Calculated properties

[transition-state theory on r2SCAN+rVV10 (no better than guessing on published processes)] bare Cu(111) versus methylated amorphous SiO2 (a model of SiOCH), with 2.8 Si-CH3 and 1.4 OH per nm², initial uptake of (ethylcyclopentadienyl)(pyrrolyl)ruthenium after the inhibitor bis(dimethylamino)dimethylsilane (100 Pa; a layer with a one-molecule gap in each cell wherever it stays, which leaves SiOCH with none), precursor at 10 Pa (remark: this method missed its lab check on sticking probabilities; first steps on ideal surfaces, not a film's selectivity; one patch of a glass that a learned potential made; the slab may have a lower form; this approach missed its lab check on selectivity; uptake on Cu(111) may be too high): lg of the substrate-to-substrate uptake rate ratio, Cu(111) divided by SiOCH, T = 150 °C = 13.9, lg of the substrate-to-substrate uptake rate ratio, Cu(111) divided by SiOCH, T = 350 °C = 6.5